First-principles data

Nb2Se3 [P3m1], sheet, 2 layers by DFT-LDA (remark: doubtful) => work function Φ 5.4 eV
AuAg₂In [I4/mmm, #139], (100)-oriented surface, thickness t = 4.1 Å by r2SCAN+SOC (remark: doubtful) => work function Φ 4.2 eV
Cs₂IrCl₄Br₂ [I4/mmm, #139], (100)-oriented surface, thickness t = 3.7 Å by DFT-LDA => work function Φ 5.9 eV
Sc6Au5Ga [Cmmm], (010) surface, 14.3 Å film by r2SCAN+SOC => work function Φ 3.8 eV
MoMnIrSi [F-43m], (110) surface, 4.2 Å film by vdW-DF (remark: doubtful) => work function Φ 4.4 eV
TaSn₂ [Fddd, #70], (010)-oriented surface, thickness t = 7.3 Å by GGA-PBEsol => work function Φ 4.2 eV
PtPd₂Ge₄ [R3̄m, #166], (101̄1)-oriented surface, thickness t = 13.5 Å by GAM => work function Φ 4.4 eV
Mg₂YCu₂Ge₂ [R3̄m, #166], (112̄0)-oriented surface, thickness t = 4.2 Å by HSE => work function Φ 3.8 eV